According to mBEEF, a neutral vacancy on the As sublattice (V_As) in Al3AsSb2 (I-4m2) (54-atom cell, from the pure elements) (remark: doubtful: it includes the strain energy of another functional's geometry) has a defect formation energy of 4.48 eV.
At the PET-OMat-S (machine-learned potential) level, a neutral vacancy on the Te sublattice (V_Te) in ordered Hf0.75Ti0.25Se1.5Te0.5 (P2/m) (24-atom cell, from the pure elements) (remark: doubtful: it includes the strain energy of another functional's geometry) shows a defect formation energy of 2.36 eV.
At the HSE06 level, a neutral Au vacancy (site 4 of 4) in La3Au8Al3 (P-1) (28-atom cell, from the pure elements) (remark: doubtful: it includes the strain energy of another functional's geometry) shows a defect formation energy of 1.55 eV.
According to r²SCAN+D3(BJ)-ATM, a neutral vacancy on the Hf sublattice (V_Hf) (site 1 of 2) in ordered Hf0.5Zr0.25Ti0.25S2 (P3m1) (36-atom cell, from the pure elements) has a defect formation energy of 7.99 eV.
According to HSE06, a neutral S vacancy (site 3 of 3) in Ni2GaS3 (Cc) (36-atom cell, from the pure elements) (remark: doubtful: it includes the strain energy of another functional's geometry) has a defect formation energy of 1.98 eV.
At the HSE06 level, a neutral Ca-on-Mg antisite in Rb2CaMgBi2 (P-4m2) (24-atom cell, from the pure elements) (remark: doubtful: it includes the strain energy of another functional's geometry) shows a defect formation energy of -0.61 eV.
At the HSE06 level, a neutral vacancy on the Ag sublattice (V_Ag) in AgMnBr3 (C2/m) (30-atom cell, from the pure elements) (remark: doubtful: it includes the strain energy of another functional's geometry) shows a defect formation energy of 1.35 eV.
According to PET-OMat-S (machine-learned potential), a neutral B interstitial defect (B_i) in Pt3CuAl6 (P3m1) (40-atom cell, from the pure elements) has a defect formation energy of 2.42 eV.
According to rev-vdW-DF2, a neutral vacancy on the Se sublattice (V_Se) (site 1 of 4) in KLaGeSe4 (P21) (28-atom cell, from the pure elements) (remark: doubtful: it includes the strain energy of another functional's geometry) has a defect formation energy of 1.59 eV.
According to PBEsol, a neutral vacancy on the Ga sublattice (V_Ga) (next to 3 N and 1 P) in Ga6N2P3As (P3m1) (48-atom cell, from the pure elements) (remark: doubtful) has a defect formation energy of 3.80 eV.
At the r²SCAN+rVV10 level, a neutral B interstitial in Sc2TiNi9 (P4/mmm) (48-atom cell, from the pure elements) (remark: doubtful: it includes the strain energy of another functional's geometry) shows a defect formation energy of -2.31 eV.
According to vdW-DF-cx, a neutral vacancy on the Pt sublattice (V_Pt) (site 4 of 4) in Ca3LaPt8 (P1) (36-atom cell, from the pure elements) (remark: doubtful: it includes the strain energy of another functional's geometry) has a defect formation energy of 2.63 eV.
According to PBEsol, a neutral vacancy on the Al sublattice (V_Al) (site 1 of 5) in ordered In0.5Al2.5N2P (Cm) (36-atom cell, from the pure elements) has a defect formation energy of 0.81 eV.
At the PBEsol level, a neutral Pd-on-W antisite defect (Pd_W) in WPd6Zn (P4/mmm) (32-atom cell, from the pure elements) shows a defect formation energy of 0.23 eV.
According to HSE06, a neutral vacancy on the Pd sublattice (V_Pd) in Ca4Pd2Au (R-3m) (28-atom cell, from the pure elements) (remark: doubtful: it includes the strain energy of another functional's geometry) has a defect formation energy of 1.82 eV.
At the SevenNet-0 (machine-learned potential) level, a neutral vacancy on the As sublattice (V_As) in Hf4SnC2As (P-6m2) (32-atom cell, from the pure elements) shows a defect formation energy of 1.80 eV.